DFT results

With DFT-PBEsol, we obtain for ScTiPt2 (#123) a frequency of the lowest Γ-point optical mode (negative values denote imaginary frequencies) of 71.87 cm^-1.
With DFT-r2SCAN, we obtain for ilmenite-type MnNiO3 (under biaxial strain of -3% in the (0001) plane) a frequency of the lowest Γ-point optical mode (negative values denote imaginary frequencies) of 202.4 cm^-1.
Calculations on O (oxygen) (#12) with rVV10 yield a frequency of the lowest Γ-point optical mode (negative values denote imaginary frequencies) of 32.44 cm^-1.
Calculations on RaAlInTe4 (#23) with DFT-r2SCAN yield a frequency of the lowest Γ-point optical mode (negative values denote imaginary frequencies) of 24.75 cm^-1.